| compound | symmetry | system | observed | functional | calculated band-gap energy [eV] |
|---|---|---|---|---|---|
| Ag₃Pd₅Ni₂ | Pm | - | - | DFT-HSE06 | 0.0 |
| Ba₂O₅I | C2 | lattice fixed to that of Sr₂O₅I | - | DFT-HSE06 | 0.0 |
| fct CoPt | - | -1% uniaxial deformation along [001] | unstrained CoPt (phase not stated): band gap = 0 eV (metallic, no gap) | DFT-HSE06 | 0.0 |
| PbTiO₃ | Imma | lattice fixed to that of PbHfO₃ | - | DFT-r2SCAN | 1.9 |
| Ba₂Nb₂O₇ | C2/m | at 8 GPa | - | DFT-HSE06 | 5.1 |
| Rh₁₀SnPb | C2/m | -2% uniaxial deformation along [100] | - | DFT-HSE06 | 0.0 |
| SrAuAs | Cmcm | - | - | optPBE-vdW | 0.0 |
| Ga3AlN4 | Amm2 | -1.5% uniaxial strain along [001] | Al0.25Ga0.75N (alloy): optical gap = 4.2 eV (film, nanostructure, 10 K, approximate absorption edge, waveguide layer in GaN quantum dot heterostructure, photoluminescence excitation) | DFT (LDA) | 2.4 |
| β-TaNO | - | - | band gap = 2.5 eV (approximate value) | HISS | 3.7 |
| WC-type RuB | - | +1% (101̄0) biaxial strain | - | DFT-HSE06 | 0.0 |
| Ag₂Te | P2₁2₁2₁ | - | Ag2Te (P21/c): band gap = 0.06 eV | B3LYP | 0.8 |
| BNbO₄ | I4̄ | - | - | DFT-HSE06 | 6.2 |
| Au₂CdSiS₄ | I4̄2m | - | - | DFT-HSE06 | 1.2 |
| CdHgTe₂ | Pmm2 | - | - | DFT-HSE06 | 0.7 |
| w-BN | P6₃mc | +2.4% uniaxial deformation along [11̄00] | unstrained BN (hexagonal, P63/mmc): band gap = 5.9 eV (direct) | B3LYP | 7.3 |
| Ba₂NI | P6₃/mmc | at 0.5 GPa | - | DFT-r2SCAN | 1.4 |